Relaxed structures from a DFT study of SiH3SiH2SiH2 adsorbed on Si-terminated NbSi2(10-12) precovered with 7.8 CH3O per nm²

They can include metastable forms and reference structures, such as a clean host or a free molecule. Learned potentials proposed many of the starting structures, and made any amorphous part.

A slab (C12H43Nb27O12Si63), relaxed in rev-vdW-DF2 with the first 45 atoms held:
157
Lattice="14.3393 0 0 -4.658 10.7008 0 0 0 27.5" pbc="T T F"
Si 10.837 1.617 6
Si 6.56 2.243 6.037
Si -0.275 5.184 6
Si 9.787 5.81 6.037
Si 2.952 8.751 6
Si -1.325 9.377 6.037
Si 13.782 0.504 6.487
Si 2.67 4.071 6.487
Si 5.897 7.638 6.487
Nb 8.364 0.541 6.881
Si 4.105 1.081 6.863
Nb 11.592 4.108 6.881
Si 7.332 4.648 6.863
Nb 0.479 7.674 6.881
Si 10.559 8.215 6.863
Nb 0.284 2.986 7.313
Nb 3.511 6.553 7.313
Nb 6.738 10.12 7.313
Nb 1.702 0.082 7.744
Nb 4.929 3.648 7.744
Nb 8.156 7.215 7.744
Si 9.119 3.031 7.763
Si -1.993 6.598 7.763
Si 1.234 10.165 7.763
Si 12.238 1.901 8.138
Si 1.126 5.468 8.138
Si 4.353 9.035 8.138
Si 6.803 2.023 8.588
Si 2.526 2.649 8.626
Si 10.03 5.59 8.588
Si 5.753 6.216 8.626
Si -1.082 9.157 8.588
Si 8.981 9.783 8.626
Si 9.748 0.911 9.076
Si -1.364 4.478 9.076
Si 1.863 8.045 9.076
Nb 4.331 0.947 9.47
Si 0.071 1.487 9.451
Nb 7.558 4.514 9.47
Si 3.298 5.054 9.451
Nb 10.785 8.081 9.47
Si 6.525 8.621 9.451
Nb 10.589 3.393 9.901
Nb -0.523 6.96 9.901
Nb 2.704 10.526 9.901
Nb 12.005 0.491 10.293
Si 5.06 3.419 10.322
Nb 0.902 4.06 10.317
Si 8.316 7 10.325
Nb 4.132 7.624 10.303
Si -2.793 10.576 10.324
Si 8.223 2.281 10.697
Si 11.451 5.852 10.696
Si 0.329 9.414 10.713
Si 12.807 3.034 11.244
Si 9.195 9.579 11.222
Si 4.925 10.173 11.235
Si 2.728 2.438 11.252
Si 5.985 6.032 11.265
Si 1.718 6.599 11.267
Si 5.741 1.306 11.681
Si 8.933 4.935 11.748
Si -2.187 8.502 11.747
Nb 0.281 1.36 11.982
Nb 6.76 8.521 11.97
Si 10.393 1.869 12.094
Nb 3.573 4.943 12.114
Si -0.696 5.437 12.085
Si 2.502 9.006 12.098
Nb 3.371 0.203 12.438
Nb 6.554 3.764 12.398
Nb 9.825 7.371 12.386
Si 12.051 0.312 12.927
Nb 7.968 0.808 12.862
Si 0.943 3.791 12.921
Nb 11.181 4.368 12.863
Si 4.219 7.543 12.919
Nb 0.086 7.941 12.876
Si 4.206 2.566 13.195
Si 7.519 6.44 13.324
Si -2.257 6.693 13.444
Si -3.644 10.041 13.356
Si 8.808 3.148 13.47
Si 0.972 10.289 13.499
Si 13.396 1.882 14.117
Si 5.592 9.141 14.099
H 6.515 4.151 14.246
Si 2.117 5.362 14.184
O 9.874 8.794 14.208
Si 5.008 4.884 14.305
O 12.423 3.298 14.506
O -2.297 10.321 14.458
O 4.57 10.511 14.505
O 1.278 6.846 14.553
O -1.383 7.565 14.637
O 6.509 0.492 14.678
O 9.75 3.959 14.653
H 5.553 6.243 14.745
O 8.117 6.288 14.889
H 10.493 1.34 15.135
H -0.613 4.786 15.163
H 2.646 8.27 15.213
H 2.026 1.524 15.268
C 2.44 0.542 15.549
C 9.676 0.718 15.532
C -1.467 4.2 15.536
C 1.797 7.686 15.606
H 8.371 8.813 15.64
C 9.466 8.757 15.582
O -0.498 1.404 15.667
O 6.04 8.726 15.664
H 3.502 0.668 15.801
H 8.827 1.349 15.812
O 2.436 4.85 15.768
H 12.049 4.881 15.776
H 0.997 8.365 15.922
H 9.796 7.805 16.02
C 6.514 0.315 16.093
C 9.786 3.859 16.07
C -1.494 7.636 16.051
H 9.924 9.597 16.12
C 7.602 6.07 16.181
H 7.283 5.024 16.314
H 1.889 0.151 16.421
H 10.037 0.17 16.413
H 10.565 3.151 16.392
H -1.17 3.645 16.436
Si 4.805 3.839 16.433
H 6.759 6.732 16.393
H -2.494 7.302 16.368
H -1.351 8.68 16.366
H 2.597 10.259 16.393
H 0.857 10.698 16.433
H 12.387 0.147 16.485
H 1.022 3.495 16.473
H 8.81 3.521 16.451
H 10.005 4.852 16.487
H -0.736 6.996 16.531
H 2.134 7.076 16.458
H 4.661 7.409 16.503
H 6.749 1.277 16.567
H 3.829 2.719 16.603
C 12.965 1.052 16.73
H 6.14 3.188 16.731
C 5.111 8.398 16.692
C 1.501 4.445 16.758
H 4.293 9.133 16.77
H 0.726 5.213 16.928
H 8.397 6.28 16.918
H 12.255 1.862 16.972
H 13.579 0.855 17.624
H 2.044 4.292 17.703
H 5.649 8.37 17.652
Si 4.631 5.138 18.398
H 3.587 6.213 18.384
H 5.931 5.806 18.731
H 4.3 4.247 19.56

A slab (C12H43Nb27O12Si63), relaxed in rev-vdW-DF2 with the first 45 atoms held:
157
Lattice="14.3393 0 0 -4.658 10.7008 0 0 0 27.5" pbc="T T F"
Si 10.837 1.617 6
Si 6.56 2.243 6.037
Si -0.275 5.184 6
Si 9.787 5.81 6.037
Si 2.952 8.751 6
Si -1.325 9.377 6.037
Si 13.782 0.504 6.487
Si 2.67 4.071 6.487
Si 5.897 7.638 6.487
Nb 8.364 0.541 6.881
Si 4.105 1.081 6.863
Nb 11.592 4.108 6.881
Si 7.332 4.648 6.863
Nb 0.479 7.674 6.881
Si 10.559 8.215 6.863
Nb 0.284 2.986 7.313
Nb 3.511 6.553 7.313
Nb 6.738 10.12 7.313
Nb 1.702 0.082 7.744
Nb 4.929 3.648 7.744
Nb 8.156 7.215 7.744
Si 9.119 3.031 7.763
Si -1.993 6.598 7.763
Si 1.234 10.165 7.763
Si 12.238 1.901 8.138
Si 1.126 5.468 8.138
Si 4.353 9.035 8.138
Si 6.803 2.023 8.588
Si 2.526 2.649 8.626
Si 10.03 5.59 8.588
Si 5.753 6.216 8.626
Si -1.082 9.157 8.588
Si 8.981 9.783 8.626
Si 9.748 0.911 9.076
Si -1.364 4.478 9.076
Si 1.863 8.045 9.076
Nb 4.331 0.947 9.47
Si 0.071 1.487 9.451
Nb 7.558 4.514 9.47
Si 3.298 5.054 9.451
Nb 10.785 8.081 9.47
Si 6.525 8.621 9.451
Nb 10.589 3.393 9.901
Nb -0.523 6.96 9.901
Nb 2.704 10.526 9.901
Nb 12.008 0.49 10.297
Si 5.09 3.441 10.316
Nb 0.897 4.061 10.301
Si 8.314 7.006 10.326
Nb 4.134 7.623 10.309
Si -2.793 10.574 10.32
Si 8.216 2.286 10.703
Si 11.445 5.852 10.699
Si 0.337 9.414 10.71
Si 2.705 2.446 11.238
Si 12.806 3.041 11.245
Si 9.204 9.581 11.238
Si 4.918 10.183 11.238
Si 5.949 6.019 11.343
Si 1.707 6.604 11.251
Si 5.724 1.327 11.713
Si 8.94 4.926 11.75
Si -2.201 8.508 11.761
Nb 6.767 8.551 11.94
Nb 0.28 1.366 11.982
Nb 3.549 4.949 11.985
Si 10.413 1.873 12.097
Si -0.702 5.44 12.086
Si 2.527 8.997 12.113
Nb 3.364 0.21 12.416
Nb 6.575 3.733 12.411
Nb 9.801 7.362 12.41
Si 12.043 0.314 12.942
Nb 7.962 0.812 12.864
Si 0.928 3.822 12.914
Nb 11.19 4.38 12.872
Nb 0.083 7.947 12.877
Si 4.209 7.454 12.96
Si 4.188 2.683 13.219
Si 7.46 6.438 13.261
Si -2.257 6.709 13.446
Si -3.608 10.074 13.373
Si 8.857 3.146 13.461
Si 0.965 10.287 13.484
Si 13.397 1.884 14.123
Si 2.211 5.387 14.119
Si 5.577 9.106 14.094
O 9.96 8.79 14.224
H 6.672 3.789 14.448
O 12.441 3.316 14.518
O 1.29 6.813 14.544
O -2.273 10.414 14.48
O 4.51 10.45 14.487
O -1.383 7.581 14.64
O 6.47 0.516 14.679
O 9.715 4.029 14.684
O 7.036 6.365 14.874
Si 5.169 3.728 15.026
H -0.57 4.805 15.133
H 4.941 5.184 15.169
H 2.646 8.253 15.199
H 10.507 1.124 15.284
H 2.011 1.613 15.279
C -1.404 4.212 15.537
H 8.344 8.803 15.532
C 2.455 0.645 15.561
C 9.575 0.611 15.568
C 1.818 7.645 15.599
C 9.444 8.801 15.561
H 8.78 1.346 15.716
O -0.505 1.397 15.673
O 2.601 4.823 15.658
O 6.075 8.786 15.663
H 3.517 0.8 15.803
H 12.119 4.885 15.822
H 8.824 6.022 15.865
H 1.012 8.3 15.947
C 7.737 5.961 16.014
C 6.528 0.227 16.073
C 9.881 3.709 16.064
C -1.499 7.662 16.052
H 9.793 7.896 16.079
H 9.814 9.689 16.089
H 10.679 2.97 16.206
H 7.477 4.92 16.28
H 5.012 7.117 16.329
H 2.614 10.148 16.293
H 1.923 0.247 16.442
H 1.218 3.478 16.447
H -1.061 3.647 16.415
H 2.192 7.029 16.43
H -2.503 7.337 16.367
H -1.349 8.708 16.361
H 0.88 10.602 16.43
H 9.735 0.042 16.495
H 12.33 0.193 16.489
H 8.941 3.314 16.473
H -0.749 7.018 16.54
H 6.814 1.144 16.606
H 10.139 4.627 16.613
C 5.262 8.147 16.637
C 12.958 1.063 16.743
C 1.703 4.438 16.689
H 4.319 8.698 16.814
H 0.917 5.197 16.857
H 7.455 6.61 16.86
H 12.296 1.903 17.019
Si 5.284 3.202 17.375
H 13.575 0.815 17.622
H 2.281 4.324 17.618
H 5.822 8.115 17.586
H 4.469 1.988 17.73
H 4.54 4.362 17.979
H 8.134 2.001 18.427
Si 7.165 3.083 18.797
H 7.93 4.37 18.805
H 6.727 2.812 20.203

A slab (C12H43Nb27O12Si63), relaxed in rev-vdW-DF2 with the first 45 atoms held:
157
Lattice="14.3393 0 0 -4.658 10.7008 0 0 0 27.5" pbc="T T F"
Si 10.837 1.617 6
Si 6.56 2.243 6.037
Si -0.275 5.184 6
Si 9.787 5.81 6.037
Si 2.952 8.751 6
Si -1.325 9.377 6.037
Si 13.782 0.504 6.487
Si 2.67 4.071 6.487
Si 5.897 7.638 6.487
Nb 8.364 0.541 6.881
Si 4.105 1.081 6.863
Nb 11.592 4.108 6.881
Si 7.332 4.648 6.863
Nb 0.479 7.674 6.881
Si 10.559 8.215 6.863
Nb 0.284 2.986 7.313
Nb 3.511 6.553 7.313
Nb 6.738 10.12 7.313
Nb 1.702 0.082 7.744
Nb 4.929 3.648 7.744
Nb 8.156 7.215 7.744
Si 9.119 3.031 7.763
Si -1.993 6.598 7.763
Si 1.234 10.165 7.763
Si 12.238 1.901 8.138
Si 1.126 5.468 8.138
Si 4.353 9.035 8.138
Si 6.803 2.023 8.588
Si 2.526 2.649 8.626
Si 10.03 5.59 8.588
Si 5.753 6.216 8.626
Si -1.082 9.157 8.588
Si 8.981 9.783 8.626
Si 9.748 0.911 9.076
Si -1.364 4.478 9.076
Si 1.863 8.045 9.076
Nb 4.331 0.947 9.47
Si 0.071 1.487 9.451
Nb 7.558 4.514 9.47
Si 3.298 5.054 9.451
Nb 10.785 8.081 9.47
Si 6.525 8.621 9.451
Nb 10.589 3.393 9.901
Nb -0.523 6.96 9.901
Nb 2.704 10.526 9.901
Nb 12.022 0.492 10.319
Si 5.089 3.432 10.335
Nb 0.902 4.07 10.312
Si 8.326 6.995 10.345
Nb 4.121 7.631 10.3
Si -2.796 10.553 10.315
Si 8.223 2.28 10.714
Si 11.44 5.86 10.717
Si 0.336 9.409 10.688
Si 5.972 6.014 11.132
Si 2.697 2.422 11.214
Si 12.8 3.041 11.246
Si 9.183 9.546 11.241
Si 4.932 10.193 11.231
Si 1.726 6.612 11.264
Si 5.754 1.313 11.706
Si 8.957 4.894 11.701
Si -2.187 8.44 11.72
Nb 6.749 8.516 11.94
Nb 0.277 1.386 11.987
Si 10.393 1.882 12.108
Si -0.705 5.447 12.083
Si 2.522 8.991 12.088
Nb 3.596 4.975 12.174
Nb 3.38 0.188 12.374
Nb 6.551 3.798 12.465
Nb 9.792 7.346 12.547
Nb 7.976 0.817 12.866
Si 0.951 3.828 12.91
Nb 11.192 4.37 12.868
Si 4.269 7.567 12.928
Nb 0.072 7.952 12.865
Si 12.053 0.341 12.958
Si 4.191 2.656 13.097
Si -3.597 9.978 13.106
Si 7.336 6.367 13.206
Si 0.997 10.26 13.444
Si 8.826 3.155 13.507
Si -2.243 6.686 13.478
Si 13.4 1.954 14.121
Si 5.656 9.163 14.087
Si 2.085 5.455 14.16
O 3.643 1.538 14.306
Si 5.158 5.113 14.282
O 10.225 8.865 14.311
H 6.319 3.837 14.37
O 8.561 6.547 14.405
O 12.44 3.374 14.509
H 6.079 6.401 14.549
O 1.338 6.977 14.537
O 4.563 10.452 14.513
O 6.538 0.37 14.671
O 9.76 3.994 14.708
O -1.304 7.495 14.678
H 1.78 1.159 15.136
H -0.571 4.863 15.105
H 2.647 8.485 15.146
H 10.435 1.278 15.2
H 8.467 9.32 15.342
C 2.709 1.678 15.395
C -1.409 4.284 15.516
C 9.546 9.213 15.525
C 9.617 0.643 15.568
H 2.495 2.736 15.579
C 1.873 7.829 15.574
O 6.181 8.738 15.63
O -0.464 1.558 15.69
O 2.362 4.924 15.744
H 8.749 1.256 15.83
H 12.119 4.97 15.785
C 8.423 6.31 15.794
H -1.813 9.147 15.833
C -1.672 8.058 15.932
H -4.376 10.151 15.905
C 6.147 0.825 15.963
H 6.087 1.924 15.968
H 7.967 5.321 15.956
H 1.052 8.438 15.974
C 9.944 3.661 16.084
H 5.164 0.409 16.23
H 10.737 2.914 16.208
H 7.783 7.083 16.245
H 3.158 1.227 16.296
H 9.414 6.329 16.267
H 4.713 7.429 16.315
H -2.608 7.602 16.291
H 9.71 8.416 16.26
H -1.075 3.732 16.403
H 2.316 7.224 16.378
H 9.963 0.093 16.454
H 12.35 0.371 16.497
H 9.006 3.278 16.506
H 10.229 4.564 16.639
Si 4.866 4.653 16.636
H 6.89 0.492 16.706
H 0.653 5.619 16.748
H -0.876 7.853 16.665
C 5.313 8.283 16.661
C 13.024 1.2 16.77
H 4.195 3.338 16.879
C 1.475 4.893 16.852
H 1.049 3.882 16.962
H 4.614 9.068 17.003
H 12.408 2.05 17.114
H 4.108 5.689 17.41
H 5.927 7.964 17.518
H 13.657 0.88 17.613
H 2.047 5.136 17.763
H 7.491 3.171 17.961
Si 6.631 4.378 18.188
H 7.553 5.54 18.399
H 5.94 4.141 19.5

A slab (C12H43Nb27O12Si63), relaxed in rev-vdW-DF2 with the first 45 atoms held:
157
Lattice="14.3393 0 0 -4.658 10.7008 0 0 0 27.5" pbc="T T F"
Si 10.837 1.617 6
Si 6.56 2.243 6.037
Si -0.275 5.184 6
Si 9.787 5.81 6.037
Si 2.952 8.751 6
Si -1.325 9.377 6.037
Si 13.782 0.504 6.487
Si 2.67 4.071 6.487
Si 5.897 7.638 6.487
Nb 8.364 0.541 6.881
Si 4.105 1.081 6.863
Nb 11.592 4.108 6.881
Si 7.332 4.648 6.863
Nb 0.479 7.674 6.881
Si 10.559 8.215 6.863
Nb 0.284 2.986 7.313
Nb 3.511 6.553 7.313
Nb 6.738 10.12 7.313
Nb 1.702 0.082 7.744
Nb 4.929 3.648 7.744
Nb 8.156 7.215 7.744
Si 9.119 3.031 7.763
Si -1.993 6.598 7.763
Si 1.234 10.165 7.763
Si 12.238 1.901 8.138
Si 1.126 5.468 8.138
Si 4.353 9.035 8.138
Si 6.803 2.023 8.588
Si 2.526 2.649 8.626
Si 10.03 5.59 8.588
Si 5.753 6.216 8.626
Si -1.082 9.157 8.588
Si 8.981 9.783 8.626
Si 9.748 0.911 9.076
Si -1.364 4.478 9.076
Si 1.863 8.045 9.076
Nb 4.331 0.947 9.47
Si 0.071 1.487 9.451
Nb 7.558 4.514 9.47
Si 3.298 5.054 9.451
Nb 10.785 8.081 9.47
Si 6.525 8.621 9.451
Nb 10.589 3.393 9.901
Nb -0.523 6.96 9.901
Nb 2.704 10.526 9.901
Nb 12.022 0.493 10.322
Si 5.085 3.43 10.329
Nb 0.901 4.068 10.317
Si 8.329 6.998 10.345
Nb 4.121 7.633 10.301
Si -2.797 10.555 10.313
Si 8.224 2.28 10.711
Si 11.438 5.86 10.716
Si 0.338 9.406 10.692
Si 5.98 6.024 11.125
Si 2.695 2.426 11.224
Si 12.794 3.044 11.249
Si 9.186 9.549 11.243
Si 4.932 10.194 11.232
Si 1.729 6.611 11.263
Si 5.756 1.309 11.702
Si 8.956 4.899 11.699
Si -2.179 8.441 11.72
Nb 6.751 8.52 11.936
Nb 0.272 1.391 11.992
Si 10.388 1.887 12.112
Si -0.71 5.443 12.081
Si 2.523 8.988 12.092
Nb 3.603 4.973 12.159
Nb 3.384 0.19 12.365
Nb 6.553 3.801 12.441
Nb 9.79 7.351 12.552
Nb 7.973 0.819 12.865
Si 0.934 3.831 12.926
Nb 11.183 4.373 12.87
Si 4.273 7.571 12.929
Nb 0.079 7.938 12.873
Si 12.049 0.348 12.962
Si 4.205 2.654 13.101
Si -3.586 9.98 13.103
Si 7.338 6.368 13.215
Si 0.996 10.251 13.449
Si 8.814 3.16 13.509
Si -2.244 6.685 13.472
Si 13.375 1.982 14.121
Si 5.651 9.189 14.071
Si 5.167 5.133 14.235
Si 2.144 5.376 14.199
O 3.679 1.52 14.313
H 6.335 3.822 14.322
O 10.257 8.881 14.33
O 8.589 6.532 14.391
O 12.406 3.394 14.52
H 6.105 6.419 14.524
O 4.542 10.458 14.525
O 6.487 0.448 14.648
O 1.333 6.874 14.557
O 9.715 3.991 14.732
O -1.308 7.494 14.671
H 1.758 2.038 14.956
H 10.441 1.26 15.223
H -0.634 4.893 15.172
H 2.655 8.352 15.208
C 2.688 1.611 15.348
H 8.514 9.361 15.372
C -1.489 4.308 15.544
C 9.599 9.3 15.534
C 9.597 0.65 15.578
C 1.84 7.725 15.607
O 6.2 8.773 15.608
H 2.485 0.585 15.694
O -0.484 1.607 15.697
H 8.741 1.289 15.811
O 2.499 4.847 15.772
H 12.023 4.99 15.769
C 8.495 6.437 15.805
H -4.348 10.28 15.826
C 6.271 0.559 16.05
C -1.633 7.93 15.982
H 1.019 8.366 15.953
H -1.661 9.032 16.014
C 9.837 3.68 16.12
H 8.018 5.488 16.082
H 3.07 2.218 16.178
H 9.509 6.471 16.228
H 7.899 7.271 16.202
H 5.22 0.332 16.288
H 10.59 2.901 16.289
H -2.618 7.537 16.279
H 9.809 8.57 16.325
H 6.486 1.593 16.363
H 2.221 7.12 16.443
H 9.903 0.101 16.48
H 12.361 0.372 16.491
H 8.865 3.351 16.52
H 0.983 3.618 16.503
H -1.198 3.763 16.451
Si 5.161 4.466 16.533
H 5.033 7.296 16.477
H 2.271 10.563 16.597
H 4.579 3.098 16.658
H 10.146 4.582 16.665
H -0.875 7.559 16.691
C 5.342 8.34 16.652
H 4.422 8.947 16.729
C 13.004 1.224 16.769
C 1.553 4.517 16.782
H 6.616 4.207 16.864
H 0.849 5.347 16.973
H 12.353 2.052 17.101
H 13.638 0.928 17.62
H 5.889 8.4 17.606
H 2.102 4.308 17.714
H 3.401 6.605 18.343
Si 4.494 5.595 18.495
H 5.662 6.3 19.111
H 4.018 4.588 19.5

A slab (C12H36Nb27O12Si60), relaxed in rev-vdW-DF2 with the first 45 atoms held:
147
Lattice="14.3393 0 0 -4.658 10.7008 0 0 0 27.5" pbc="T T F"
Si 10.837 1.617 6
Si 6.56 2.243 6.037
Si -0.275 5.184 6
Si 9.787 5.81 6.037
Si 2.952 8.751 6
Si -1.325 9.377 6.037
Si 13.782 0.504 6.487
Si 2.67 4.071 6.487
Si 5.897 7.638 6.487
Nb 8.364 0.541 6.881
Si 4.105 1.081 6.863
Nb 11.592 4.108 6.881
Si 7.332 4.648 6.863
Nb 0.479 7.674 6.881
Si 10.559 8.215 6.863
Nb 0.284 2.986 7.313
Nb 3.511 6.553 7.313
Nb 6.738 10.12 7.313
Nb 1.702 0.082 7.744
Nb 4.929 3.648 7.744
Nb 8.156 7.215 7.744
Si 9.119 3.031 7.763
Si -1.993 6.598 7.763
Si 1.234 10.165 7.763
Si 12.238 1.901 8.138
Si 1.126 5.468 8.138
Si 4.353 9.035 8.138
Si 6.803 2.023 8.588
Si 2.526 2.649 8.626
Si 10.03 5.59 8.588
Si 5.753 6.216 8.626
Si -1.082 9.157 8.588
Si 8.981 9.783 8.626
Si 9.748 0.911 9.076
Si -1.364 4.478 9.076
Si 1.863 8.045 9.076
Nb 4.331 0.947 9.47
Si 0.071 1.487 9.451
Nb 7.558 4.514 9.47
Si 3.298 5.054 9.451
Nb 10.785 8.081 9.47
Si 6.525 8.621 9.451
Nb 10.589 3.393 9.901
Nb -0.523 6.96 9.901
Nb 2.704 10.526 9.901
Nb 12.02 0.505 10.315
Si 5.085 3.425 10.293
Nb 0.903 4.069 10.311
Si 8.322 7.014 10.323
Nb 4.136 7.635 10.315
Si -2.79 10.567 10.321
Si 8.226 2.285 10.695
Si 11.449 5.852 10.695
Si 0.341 9.416 10.696
Si 2.709 2.438 11.233
Si 1.715 6.623 11.245
Si 9.191 9.589 11.23
Si 4.928 10.198 11.248
Si 12.808 3.061 11.255
Si 5.954 6.056 11.326
Si 5.725 1.331 11.712
Si 8.946 4.936 11.723
Si -2.156 8.487 11.721
Nb 0.295 1.408 11.995
Nb 3.558 4.967 12.002
Nb 6.779 8.561 11.963
Si 10.389 1.901 12.107
Si -0.696 5.443 12.093
Si 2.55 9.003 12.1
Nb 6.56 3.769 12.332
Nb 3.365 0.212 12.407
Nb 9.821 7.37 12.396
Nb 7.962 0.838 12.871
Nb 11.173 4.396 12.878
Nb 0.081 7.957 12.872
Si 12.059 0.368 12.952
Si 0.978 3.906 12.952
Si 4.244 7.49 12.97
Si 4.222 2.779 13.098
Si -3.651 9.949 13.143
Si 7.469 6.404 13.263
Si -2.246 6.709 13.439
Si 0.988 10.272 13.436
Si 8.792 3.188 13.463
Si 13.406 1.958 14.134
Si 2.306 5.537 14.12
Si 5.588 9.166 14.099
O 3.687 1.619 14.283
O 10.127 8.752 14.277
O 1.37 6.951 14.538
O 4.572 10.538 14.503
O 12.453 3.373 14.553
O 9.731 4.016 14.644
O 6.525 0.366 14.684
O -1.333 7.49 14.677
O 7.266 6.083 14.913
H 6.544 4.125 15.118
H -0.611 4.922 15.149
H 1.891 2.231 15.159
H 5.303 5.406 15.22
H 2.577 8.538 15.174
H 8.355 9.416 15.158
H 10.416 1.371 15.278
C 2.875 1.83 15.443
C 9.295 8.923 15.434
C 6.347 5.162 15.474
C 9.605 0.697 15.6
C -1.391 4.27 15.573
C 1.828 7.84 15.581
O 6.085 8.751 15.642
O -0.462 1.46 15.673
O 2.796 5.045 15.656
H 9.055 7.924 15.828
H -1.911 9.144 15.798
H 2.725 0.854 15.931
H 8.726 1.291 15.877
H 5.971 1.934 15.934
H 12.11 4.886 15.922
C -1.763 8.057 15.912
H 0.961 8.404 15.949
C 6.094 0.839 15.957
C 9.555 4.232 16.038
H 3.387 2.526 16.125
H 5.132 0.377 16.227
H 9.601 5.313 16.245
H -2.709 7.595 16.232
H 9.833 9.526 16.182
H 4.719 7.297 16.264
H -0.967 3.703 16.413
H 8.573 3.851 16.359
H 2.281 7.273 16.404
H 9.945 0.102 16.458
H 12.481 0.23 16.624
H 10.343 3.704 16.6
H 6.466 5.177 16.572
C 5.267 8.173 16.646
H 6.846 0.567 16.715
H 1.494 3.803 16.711
H -0.993 7.866 16.677
C 12.983 1.204 16.751
H 12.202 1.978 16.841
C 1.92 4.819 16.754
H 1.08 5.535 16.777
H 4.527 8.896 17.041
H 5.919 7.851 17.474
H 13.568 1.186 17.685
H 2.499 4.924 17.686
